DFT results

| Compound | Case | Theory | Remark | Dissociation energy to interstitial F 8.4 Å inside the Si$_{0.75}$Ge$_{0.25}$, Fermi level at the bottom of the Si$_{0.75}$Ge$_{0.25}$ conduction band [eV] |
|---|---|---|---|---|
| a regular Si-Si bond with added F near the interface of SiO2 on Si0.75Ge0.25(001) strained to Si | 1.6 Å into the Si0.75Ge0.25 from interface 1 | DFT-HSE06 | one site in one model; its depth differs with its charge; not checked against measurements | 1.12 |